Simulation summary

| Compound | Space group | observed | Functional | Result |
|---|---|---|---|---|
| V$_2$O$_5$ | Fdd2, no. 43 | V2O5 (Pmmn): cohesive energy = 5.6292 eV per atom (0 K); V2O5 (shcherbinaite, Pmmn): density = 3.36 g/cm³ (synthetic) | r²SCAN | mass per unit volume 2.16 g/cm³; energy above the lowest-energy combination of other phases 49 meV per atom; crystal binding energy relative to isolated atoms 5.79 eV per atom |
| Sr$_2$MnZrO$_6$ | Fm$\bar{3}$m, no. 225 | - | r²SCAN | total magnetic moment per atom 0.00 μB per atom |